Within HSE06, Al<sub>3</sub>GaSb<sub>2</sub>Bi<sub>2</sub> in Fmm2 is found to have a longest distance from Al to its first shell of neighbours of 2.735 Å.
Al<sub>2</sub>GaScN<sub>4</sub> in Pmm2 (under biaxial strain of +2% in the (001) plane) was studied in r²SCAN, where its longest distance from Al to its first shell of neighbours equals 1.926 Å and its strain normal to the (001) plane equals -2.588 %.
Ga3AlPAs3 in Pmm2 (+1% biaxial strain in the (001) plane) was studied in r²SCAN, where its longest distance from Al to its first shell of neighbours equals 2.458 Å and its strain normal to the (001) plane equals -0.891 %.
Within r²SCAN, Al<sub>2</sub>ScYN<sub>4</sub> in C2/m (under biaxial strain of +3% in the (001) plane) (remark: doubtful: two programs disagree under PBEsol) is found to have a longest distance from Al to its first shell of neighbours of 2.244 Å.
Within HSE06, Al<sub>4</sub>InP<sub>3</sub>As<sub>2</sub> in Imm2 (under biaxial strain of -3.6% in the (001) plane) is found to have a longest distance from Al to its first shell of neighbours of 2.433 Å and a strain normal to the (001) plane of 3.453 %.
Within r²SCAN, In4AlN5 in Imm2 (+2.4% uniaxial strain along [010]) is found to have a longest distance from Al to its first shell of neighbours of 1.976 Å and a mean transverse strain of -0.795 %.
Within r²SCAN, In2GaAlSb3As in P1 (-2% biaxial strain in the (001) plane) is found to have a longest distance from Al to its first shell of neighbours of 2.664 Å and a strain normal to the (001) plane of 1.948 %.
Within r²SCAN, Al<sub>2</sub>GaNP<sub>2</sub> in Imm2 (at 6 gigapascals) is found to have a longest distance from Al to its first shell of neighbours of 1.861 Å and a change in volume of -4.801 %.